Computed values

1. rhombohedral scandium sesquiselenide (No. 167): SCAN (remark: doubtful: it includes the strain energy of another functional's geometry) formation energy -1.90 eV/atom
2. tetragonal Cr2AgSe4 (No. 141), Cd substitutional on Ag (CdAg), 1 of 4 replaced: GGA-PBEsol density of states within about 0.4 eV of the Fermi level 0.367 states/eV per atom, spin polarisation near the Fermi level 66.53 %, net spin moment of the cell 21.38 μB, largest spin moment on one atom 2.847 μB
3. Cs2RbNbOF5 (I4mm): r²SCAN lattice constant a 6.674 Å, lattice constant c 9.358 Å
4. trigonal ordered Cd0.25Zn0.75Se0.5Te0.5 (No. 156), (11-20) face, 10.5-Å-thick slab: r²SCAN electron affinity 3.69 eV